DFT results

We ran r2SCAN with semicore states on an O atom (bonded to 1 In and 2 Ga at 1.83 to 2.14 Å) in amorphous InGaZnO4 (cooled at 3 K/ps) (defect-free, quenched sample 4) (remark: such values missed their lab check; a learned potential made the glass) and found that its quadrupole coupling C_Q of ¹⁷O is 6.21 MHz.
We ran HSE06 on r2SCAN geometries on the 60 Ga atoms in a-GaZnO (Ga:Zn = 5:1) (defect-free, quenched sample 1) (remark: such values missed their lab check; a learned potential made the glass) and found that its mean size of the quadrupole coupling C_Q of ⁷¹Ga (over all) is 16.4 MHz, its mean size of the quadrupole coupling C_Q of ⁷¹Ga (over the 29 bonded to 4 O) is 16.3 MHz and its mean size of the quadrupole coupling C_Q of ⁷¹Ga (over the 31 bonded to 5 O) is 16.6 MHz.